DFT results

Formula  Space group  System  Theory  Remark  Result  experimental value
HgZnSn2Bi4  I-4, tetragonal  -  DFT (r2SCAN)  -  theoretical density 7.600 g/cm3; mean nearest-neighbour (NN) spacing 2.810 Å; cell parameter a 6.636 Å; lattice parameter c 13.29 Å; average distance from the Bi site to its 4 nearest neighbors 2.877 Å  -
MgZnSSe  Pmm2  at 1 GPa  DFT-PBEsol  -  average volume per atom 22.1 A^3/atom  -
TiNb2Mn3  P4/mmm, tetragonal  +1% uniaxial strain along [100], other dimensions held  DFT-PBEsol  -  softest optical mode frequency at q = 0 (negative if unstable) 96.84 1/cm  -
Ba2CaNbO6  C2/m, monoclinic  -4.5% uniaxial strain along [100]  DFT (r2SCAN)  -  softest optical mode frequency at q = 0 (negative if unstable) 25.45 1/cm  -
K2O  P42/mnm, tetragonal  -  hybrid DFT (HSE06)  -  computed Eg (direct) 1.861 eV  -
AgHg2GaTe4  I-42m, tetragonal  -  DFT (r2SCAN)  -  average volume per atom 33.0 A^3/atom  -
Au5Al3  P4/mmm, tetragonal  -  PET-OMat-S (machine-learned potential)  -  ΔHf -0.28 eV/atom  -
KRb3Pt2H4  P-4m2, tetragonal  -2.4% uniaxial strain along [100]  DFT-PBEsol  without LO-TO splitting  maximum zone-center phonon frequency (no LO-TO splitting) 2009 1/cm  -
TaNb3AsBi3  Pmm2, orthorhombic  -  HISS  -  computed bandgap energy 0.00 eV  -
beta-Co2As2O7  C2/m, monoclinic  at 5 GPa  hybrid DFT (HSE06)  -  softest optical mode frequency at q = 0 (negative if unstable) -354.1 1/cm  -
FeAl  Imma, orthorhombic  -  DFT (r2SCAN)  -  cell parameter a 3.132 Å; b 4.013 Å; lattice parameter c 8.097 Å; theoretical density 5.406 g/cm3; mean nearest-neighbour (NN) spacing 2.474 Å; smallest first-neighbour distance of iron 2.396 Å  FeAl (Pm-3m): density 5.56 g/cm³
KCuGaBO4  I-4  -  hybrid DFT (HSE06)  -  computed Eg (direct) 3.114 eV  -